BaPd5 (No. 191) (r2SCAN-relaxed structure) was studied in LAK + Boltzmann transport with a constant mean free path (remark: the same calculation in r2SCAN missed its lab check; a component's sign depends on the scattering that is assumed), where its ordinary low-field Hall coefficient RH for B ∥ a at 295 K (negative for electrons) equals 0.573 ×10⁻¹⁰ m³/C, its initial slope dρ_H/dB of the ordinary Hall resistivity at 295 K for B ∥ c (negative if electron-like) equals 3.28 ×10⁻¹⁰ m³/C and its 295 K ordinary Hall coeff. (low field, avg. over directions, − for electrons, + for holes) equals 1.48 ×10⁻¹⁰ m³/C. Within rev-vdW-DF2, the band of the antisymmetric N-H stretch of NH2 bonded to Si (the lower in wavenumber of 2 such; one mode per cell) at the reacting site after the step N-H* + MoO2Cl2 → N-MoO2Cl* + HCl on Si(100)-(2×1), with one NH2 and one H on each dimer, and every NH2 on the same side of the row (1.2 nm² cell) (remark: not checked against measurements; the product may have lower forms) is found to have an IR band intensity per simulation cell (electric field along the surface normal) of 1.6 km/mol. Within harmonic transition-state theory on rev-vdW-DF2, the reaction AlCl4* → AlCl3* + Cl* on Al-terminated RuAl(100) (remark: this method missed its lab check on barriers) is found to have a log10 kf(200 °C) in s⁻¹ of 10.5, a log10 kf(300 °C) in s⁻¹ of 10.9, a log10 kf(400 °C) in s⁻¹ of 11.2 and a log10 of the backward rate constant in site⁻¹ s⁻¹ at 300 °C and unit coverages of 10.1. SiClCH3* ⟶ SiCH3* + Cl* at the Si-terminated (011) facet of IrSi (lattice constants b < a < c) was studied in rev-vdW-DF2 (remark: not checked against measurements), where its reaction energy E_rxn, non-interacting separate adsorbates equals 0.02 eV. Within PBEsol ΔSCF on r2SCAN+rVV10 geometries, a Si atom (in C5H15N2Si; bonded to 2 N and C, and to 2 W of the surface) of reacted SiMe2(NMe2)2 (split into C5H15N2Si (on W) and CH3 (on W)) on clean W(110) surface (surface coverage 0.88 nm⁻²) (remark: its lab check passed, but had no case like this; other products may be lower) is found to have a Si 2p3/2 core-level binding energy (CLBE, Fermi-level reference, aligned to one measured peak) of 100.24 eV. Fe single atom + V_Se(top) in free-standing 1H-WSe2 monolayer (at the top of the penetration barrier) was studied in r2SCAN+rVV10, where its height above the mid-plane of the sheet equals -1.87 Å, its Bader partial charge of iron equals 0.49 e, its Hirshfeld spin population of Fe, N↑ − N↓ equals 2.33 μB, its total spin moment of the cell equals 2 μB, its shortest Fe-Se distance equals 2.19 Å and its shortest Fe-W distance equals 2.32 Å. Within HSE06 on r2SCAN geometries, As-doped 3C-SiC (F-43m) with 3.12% of the Si sites substituted (1.5×10²¹ cm⁻³) (periodically repeated neutral dopants, lattice constants fixed at the undoped r2SCAN values, no SOC) (remark: this method missed its lab check) is found to have a computed energy gap change due to doping, between the band edges of host character of -0.041 eV. SnBr2⁺ formation from gas-phase SnOBr2 (e⁻ + SnOBr2 → SnBr2⁺ + O + 2e⁻) was studied in ωB97M-V//ωB97X-D3(BJ) (remark: not checked against measurements), where its thermochemical threshold at 0 K equals 11.77 eV. Within LC-ωPBE-D3(BJ)/SMD//B3LYP-D4 with no outer waters, the aqueous conversion of [Y(C2H4NO2)(H2O)6]²⁺ (dodecahedral, singlet, ligand bound by 1 amine N and 1 carboxyl O) to [Y(C2H5NO2)(OH)(H2O)7]²⁺ (capped square antiprismatic, singlet, ligand bound by 1 carboxyl O, protonated at amine N) (balanced by liquid water; ligand, in any protonation state: glycinate) (remark: not checked against measurements) is found to have a standard Gibbs free energy change at 25 °C of 41.5 kJ mol⁻¹. Within optB88-vdW//rev-vdW-DF2, the reaction Ir(CH2CHCH2)(CO)3(g) + AlI3(g) + 1/2 H2(g) → IrAl(s) + CH3CHCH2(g) + 3 CO(g) + 3/2 I2(g) (remark: this method missed its lab check, putting depositions too far uphill) is found to have a ΔE_rxn (electronic) of 2.30 eV, a ΔG_rxn (200 °C, each gas at 1 bar) of 0.27 eV, a ΔG_rxn (300 °C, each gas at 1 bar) of -0.14 eV and a ΔG_rxn (400 °C, each gas at 1 bar) of -0.53 eV. the reaction cyclo[CCHCHCHCHCH]* → CHCHCHCHCCH* on N/Ti-terminated TiN(100) was studied in RPBE//rev-vdW-DF2 (remark: not checked against measurements), where its reaction energy E_rxn, non-interacting separate adsorbates equals 2.69 eV. Within LDA, Zr-substituted rutile TiO2 (1 Zr_Ti per 8-f.u. cell) (SG C2/m, σij = 0) (remark: not checked against measurements) is found to have a computed energy gap of 1.94 eV. Within ωB97X-D3(BJ), gaseous GeMe2Cl (name: chlorodimethylgermanium) is found to have a zero-point vibrational energy of 2.026 eV. Within RPBE, one Mo atom adsorbed on the Rh(111) slab with an applied equibiaxial tensile strain of 1.5% (remark: the same calculation in r2SCAN+rVV10 missed its lab check on metal adatoms) is found to have an Eb of the adatom relative to the free atom (negative = bound) of -4.481 eV. Within HSE06 on r2SCAN geometries, an O atom (bonded to 1 In, 1 Ga and 1 Zn; 2.85 Å from the defect) at an O vacancy holding one H (charge +1; as H on metal; the missing O was bonded to 2 In and 2 Zn; nearest metals Zn at 1.7 Å, Zn at 2.0 Å, In at 2.1 Å, In at 3.0 Å and In at 3.5 Å) in InGaZnO4 quenched into the amorphous state at 270 K ps⁻¹ (remark: such values missed their lab check; a learned potential made the glass) is found to have a ¹⁷O quadrupolar coupling constant C_Q of 5.25 MHz. A freestanding 1.23-nm-diameter nanowire oriented along the [100] direction of Ir (No. 225) (32-atom repeat unit, axial transport at 300 K) was studied in PBEsol on rescaled r2SCAN geometries (remark: not checked against measurements), where its conductance in the ballistic limit (Fermi energy shifted by -0.2 eV) equals 18.6 G₀, its conductance in the ballistic limit (Fermi energy shifted by -0.1 eV) equals 17.4 G₀, its conductance in the ballistic limit (Fermi energy shifted by +0.1 eV) equals 16.3 G₀ and its conductance in the ballistic limit (Fermi energy shifted by +0.2 eV) equals 16.0 G₀. Within HSE06 on r2SCAN geometries, GaN (P63mc) with Ge on 2.78% of the N sites (1.2×10²¹ cm⁻³) (periodic array of neutral dopants, at the undoped r2SCAN lattice, no spin-orbit coupling) (remark: not checked against measurements) is found to have a Ge contribution to the conduction band minimum of 1.0 % and a minority-minus-majority spin splitting of the conduction band minimum (CBM) of 0.013 eV. Within binary-encounter-Bethe (BEB) theory on Hartree-Fock orbitals with an ωB97M-V threshold, gaseous ZnCl(OiPr) (name: chloro(isopropoxo)zinc) (remark: not checked against measurements) is found to have an electron-impact TICS at 10 eV of 0.0174 Å², an electron-impact TICS at 12 eV of 0.234 Å², an electron-impact TICS at 15 eV of 1.42 Å², an electron-impact TICS at 20 eV of 4.54 Å², an electron-impact TICS at 30 eV of 9.20 Å² and an electron-impact TICS at 50 eV of 13.5 Å². Within r2SCAN+rVV10//rev-vdW-DF2, CH3CH2O adsorbed on Mo(110) already carrying 10.7 F adatoms per square nanometre (lateral cell area: 1.12 nm²) (remark: the same calculation in rev-vdW-DF2 missed its lab check on clean surfaces; the layer has a lower arrangement that the search missed) is found to have a formation energy (gas-phase references: CH4, H2O, H2) of -0.09 eV and a change in adsorption energy relative to the clean surface (positive = weaker binding) of 0.05 eV. The H interstitial in HfC (No. 225) (energetically preferred site, H with 1 neighboring C) was studied in r2SCAN, where its minimum H-C distance equals 1.14 Å and its separation of the hydrogen atom from the closest ideal H-neighboring carbon lattice site equals 1.08 Å. The recoil ejection of N from the surface of clean (10-10) surface of GaN (kick 50° from the outward normal at a random open azimuth to the N atom, which has 3 N-Ga bonds to the surface and is outermost, 0.99 nm² cell at 0 K, one trajectory after a recoil of 8.592 eV) was studied in r2SCAN molecular dynamics, where its mag. moment on the N (atomic spheres, 7.93 fs) equals 0.00 μB, its mag. moment on the N (atomic spheres, 15.35 fs) equals 0.00 μB, its mag. moment on the N (atomic spheres, 25.76 fs) equals 1.30 μB, its mag. moment on the N (atomic spheres, 36.53 fs) equals 1.56 μB, its mag. moment on the N (atomic spheres, 52 fs) equals 1.74 μB and its mag. moment on the N (atomic spheres, 69.11 fs) equals 1.86 μB. The reaction NH3(g) → N(surface) + 3/2 H2(g) on NiAl (110) surface, bare before adsorption, with 4.3 × 10¹⁴ N atoms/cm² adsorbed (A = 0.92 nm² per surface cell) was studied in rev-vdW-DF2//r2SCAN+rVV10 (remark: r2SCAN+rVV10 missed its lab check; a rebuilt layer, which a real surface needn't reach), where its mean ΔE_rxn from zero up to this coverage equals 0.57 eV. Tricarbonyl(1,3-cyclohexadiene)ruthenium adsorbed on a full inhibitor layer of acetic acid (bound by AcOH + NH2* → C2H3O2* + NH3; 4.3 per nm²) on amorphous Si3N4 with 4.3 NH2 and 4.3 NH per nm² (1.16 nm² cell) was studied in transition-state theory on HSE06-D3(BJ)//r2SCAN+rVV10 (remark: not checked against measurements; one patch of a glass that a learned potential made; the slab has a lower form; with estimated vibrations), where its decadic logarithm of the molecular desorption rate constant in s⁻¹ at 250 °C equals 11.9 and its decadic logarithm of the molecular desorption rate constant in s⁻¹ at 350 °C equals 12.9. Within r2SCAN+rVV10 with HSE06 band edges, Ge on S's site in wurtzite CdS (P63mc) (in the growth that favours it most, with chemical potentials relative to the elements of 0 eV for Ge and -1.57 eV for S) (remark: an unsure finite-size correction; not checked against measurements) is found to have a ΔEf(q = +4) with the Fermi energy at the VBM of -0.69 eV. Within transition-state theory on optB88-vdW//r2SCAN+rVV10, RuO4 adsorbed on a full inhibitor layer of butanoic acid (bound by nPrCOOH + OH* → C4H7O2* + H2O; 3.4 per nm²) on non-crystalline SiO2 with 4.1 surface OH groups per square nanometer (slab cell with a surface area of 1.45 nm²) (remark: not checked against measurements; one patch of a glass that a learned potential made; the slab has a lower form; with estimated vibrations) is found to have an Arrhenius desorption activation energy of the intact molecule at 250 °C of 0.48 eV, a decadic logarithm of the molecular desorption rate constant in s⁻¹ at 150 °C of 9.6, a decadic logarithm of the molecular desorption rate constant in s⁻¹ at 250 °C of 10.7 and a decadic logarithm of the molecular desorption rate constant in s⁻¹ at 350 °C of 11.5. A Si dangling bond (backed by three Si, a model of the Pb1 centre) with added CH3 near the interface of SiO2 layer on Si(001) (located in Si, interface 2 at a distance of 0.7 Å) was studied in HSE06 (remark: one site in one model; the site was built around H, so may be tight; a lower structure may be missing; not checked against measurements), where its CH3-radical binding energy (bound if >0), q = 0 before and after binding equals 2.83 eV, its binding energy (positive if bound) relative to a free CH3 radical (Fermi level at the VBM of Si) equals 2.83 eV, its binding energy (positive if bound) relative to a free CH3 radical (Fermi level at mid-gap of Si) equals 2.83 eV and its binding energy (positive if bound) relative to a free CH3 radical (Fermi level at the CBM of Si) equals 2.66 eV. Within r2SCAN+rVV10, layered hexagonal (held flat) AlN with Mg on 4.17% of the cation sites and Ta on 2.08% of the cation sites (stress-free, one quasi-random Al45Mg2TaN48 cell) (remark: not checked against measurements) is found to have a unit-cell edge length a of 3.307 Å and a c-axis lattice parameter of 4.154 Å. Within one-shot HSE06 on r2SCAN+rVV10 orbitals and geometries, a substrate-free Hf0.5Zr0.5O2 film 6 cation layers thick, cut parallel to the (100) plane of the non-polar Pbcn crystal (indexed on a 4.9 × 5.7 × 5.2 Å cell, Hf and Zr in alternate planes, in-plane lattice relaxed, with areas as cut, bare) (remark: not checked against measurements; the k-mesh can miss a band edge) is found to have an energy from the valence band maximum to the vacuum level (average of both surfaces) of 8.53 eV, a mean electron affinity of the two faces of 2.65 eV and a computed energy gap (counting any surface states) of 5.88 eV. Within RPBE//r2SCAN+rVV10, the etch step CH3F(g) → CH3 (on 3 Ti) + F (on 3 Ti) (CH3F breaking its C-F bond) on clean Ti(0001) surface (A = 1.19 nm² per surface cell) (remark: not checked against measurements; its electronic state is in doubt; r2SCAN+rVV10's magnetism here may be an artefact) is found to have an intrinsic activation energy (relative to the adsorbed reactant) of 0.44 eV, a ΔETS (relative to the separated reactants) of 0.43 eV and a reverse activation energy of 3.85 eV. the reaction CHOH* → CH* + OH* on Si-terminated NbSi2(10-12) was studied in RPBE//rev-vdW-DF2 (remark: not checked against measurements; the surface itself rearranges), where its reaction energy E_rxn, non-interacting separate adsorbates equals -1.94 eV. Within r2SCAN on HSE06 geometries, Cl on O's site in monoclinic ZrO2 (P21/c) (charge 0, spin 1/2, on the O site with 3 Zr at a mean 2.09 Å, about C1 symmetry, nucleus: Zr with 7 O at 2.06 to 2.28 Å, 3.12 Å from the atom with the most spin) (remark: hardly checked against measurements for such a metal; much of the isotropic part may be the PAW potential's error; the isotropic part is numerically unsure by about 3 MHz; the orbital term is left out, and may be large; the isotropic part lacks core polarization; in a test radical the isotropic part was over 25% off the all-electron value) is found to have a ⁹¹Zr Fermi contact term A_iso of 28.1 MHz. A C atom (bonded to H, 2 C and Mg; one of 10 alike) of gaseous bis(cyclopentadienyl)magnesium (MgCp2) (gas phase, single molecule) was studied in HSE06 ΔSCF on r2SCAN+rVV10 geometries (remark: its lab check passed, but lacked some of these elements), where its vacuum-referenced C 1s core-level binding energy calibrated against one experimental peak equals 290.01 eV and its C 1s binding energy shift relative to C bonded to 4 H in gas-phase CH4 equals -0.83 eV.